interstitial H near the interface of pseudomorphic Si on Si0.75Ge0.25(001), 4.1 Å into the Si0.75Ge0.25 from interface 1, bonded to 2 Si at charge +1, bonded to 1 Si at charge -1
functional: DFT-r2SCAN
remark: one site in one model; a metastable level in HSE06; the same calculation in HSE06 missed its lab check
transition level above valence band of Si0.75Ge0.25 (+1/0): 0.42 eV
transition level above valence band of Si0.75Ge0.25 (0/-1): 0.20 eV

H_i near the SiO₂/Si-strained Si₀.₇₅Ge₀.₂₅(110) interface, 9.4 Å into the Si0.75Ge0.25 from interface 2, bonded to 1 Ge + 1 Si at charge +1, bonded to 1 Si at charge -1
functional: DFT-r2SCAN
remark: one site in one model; a metastable level in HSE06; includes a wider rearrangement of the stack; its depth differs with its charge; the same calculation in HSE06 missed its lab check
transition level above valence band of Si0.75Ge0.25 (0/-1): 0.17 eV